| compound | case | method | remark | log10 of the uptake rate ratio of W(110) to Al₂O₃ at 150 °C |
|---|---|---|---|---|
| bare W(110) as against amorphous Al₂O₃ with 7.2 × 10¹⁴ OH/cm² | initial uptake of tetrakis(dimethylamido)hafnium after the inhibitor (dimethylamino)trimethylsilane (100 Pa; a layer with a one-molecule gap in each cell wherever it stays), precursor supplied at 10 Pa | transition-state theory on optB88-vdW//r²SCAN+rVV10 (no better than guessing on published processes) | r2SCAN+rVV10 missed its lab check on sticking probabilities; first steps on ideal surfaces, not a film's selectivity; one patch of a glass that a learned potential made; the slab has a lower form; this approach missed its lab check on selectivity; uptake on W(110) may be too high | 0.2 |